Simulation summary

[DFT-r2SCAN] LiTbS2 (lithium terbium sulfide) (R-3m): electron-phonon coupling λ with 0.05 holes per atom in r2SCAN = 0.212, logarithmic mean energy of the phonons that couple with 0.05 holes per atom in r2SCAN = 16.3 meV, superconducting temperature by anisotropic theory with 0.05 holes per atom in r2SCAN = 0.0 K, superconducting temperature with 0.05 holes per atom in r2SCAN = 0.0 K
[DFT-r2SCAN] intermetallic AcAu3 (P63/mmc): density = 13.96 g/cm³, energy above competing phases = 35 meV/atom, cohesive energy = 4.20 eV/atom, states at Fermi level = 0.27 per eV per atom